ScZrRhCu (F-43m), at a pressure of 6 GPa
functional: TM
mean density of states in a window of roughly ±0.2 eV centred on E_F: 0.723 states/eV per atom
mean Fermi velocity ⟨v_F⟩: 4.023 10⁵ m/s

BaSnF4 (P4/mmm)
functional: N12-SX
calculated band gap: 4.09 eV

Mg3Nb2O8 (C2/m)
functional: MACE-MPA-0 (machine-learned potential)
arithmetic mean of the Voigt and Reuss shear moduli: 52.93 GPa
E_Hill: 135.8 GPa
isotropic Poisson ratio (VRH): 0.283
polycrystalline P-wave velocity: 6.617 km s⁻¹
transverse acoustic velocity v_T in polycrystalline form: 3.643 km s⁻¹
Debye temperature (elastic): 522.5 K

Sc2YAl2N5 (R3m)
functional: SOGGA
E_form: -1.59 eV atom⁻¹